First-principles data

Sc4Zn3Si (R-3m), (10-10) surface, 5.4 Å film by PBEsol → density of states within about 0.2 eV of the Fermi level 1.042 states/eV per atom
MgNi6In5 (C2/m) by r²SCAN → lattice constant a 13.84 Å, lattice constant b 6.195 Å, lattice constant c 4.384 Å, density 8.837 g/cm³, mean distance to the nearest neighbour 2.653 Å, β of the conventional cell 108.1 °
Ni₄Cu₃Al intermetallic (Pmm2), Al-site Hg (Hg_Al), substituted fraction x = 1/4 by SevenNet-l3i5 (machine-learned potential) → substitution energy 2.11 eV
Hf₄Zr₃Ti intermetallic (Pmn2₁), Zr-site Nb (Nb_Zr) (site 1 of 2), substituted fraction x = 1/12 by r²SCAN → density of states within about 0.4 eV of the Fermi level 0.987 states/eV per atom
Al₂AsIn₂PSb₂ (Amm2) by OFR2 → formation energy -0.28 eV/atom
zirconium tin telluride (ZrSnTe₄) (P2/m), 2D form, 1-layer by HSE06+D3(BJ) (remark: doubtful) → density of states within about 0.2 eV of the Fermi level 0.191 states/eV per atom
GeInS₃ (P3̄1m), 2D form, 1-layer by HSE06+D3 → computed band gap 2.74 eV
CoFe intermetallic (Pm3̄m), (110) slab, 9.9 Å thin film by LDA (VWN) → computed band gap 0.00 eV [measured: bulk CoFe (phase not stated): band gap = 0 eV (metallic, no gap)]
NbRh₂Cu intermetallic (P4/mmm), Cu-site Pd (Pd_Cu), substituted fraction x = 1/8 by HISS → density of states within about 0.4 eV of the Fermi level 0.153 states/eV per atom
Li₂N₁₂NaNb₃Sc₆ (Fmm2) by PBEsol → volume 10.9 Å³/atom
W₂Ir₃Zn intermetallic (P4/mmm), Zn-site Cd (Cd_Zn), substituted fraction x = 1/4 by PET-MAD-S 1.6 (machine-learned potential) → substitution energy 1.02 eV
Fr2MnCl4 (I4/mmm) by HSE06 → computed widest gap near the Fermi level 5.032 eV, computed gap between filled and empty levels 5.032 eV, largest spin moment on one atom 4.604 μB
francium copper sulfide (FrCu₃S₂) (P3̄m1), neutral interstitial Cu (Cuᵢ), 36-atom supercell by r2SCAN+D3(BJ)-ATM → net spin moment of the cell 1 μB, largest spin moment on one atom 0.152 μB
Pd4P (I41/a) by PBEsol (remark: without LO-TO splitting) → highest zone-center phonon 352 cm-1
Hg3S2Te (Cc) by PBEsol → volume 28.3 Å³/atom
scandium zirconium iron germanide (ScZrFeGe₂) (C2/m) by PBEsol → formation energy -0.76 eV/atom